MACE-MPA-0 (machine-learned potential) gives Gd3ZrO (P-4m2) a V/N of 23.3 A^3/atom.
HISS gives tetragonal strontium magnesium tetrafluoride (#88) (remark: doubtful) an orientationally averaged effective hole mass (harmonic average) of 3.521 m₀.
vdW-DF-cx predicts that tetragonal Rb2MgCl4 (#139) has a V/N of 28.4 A^3/atom.
HISS predicts that monoclinic ordered KTe0.5S1.5 (#9) has a calculated minimum direct band gap of 3.637 eV.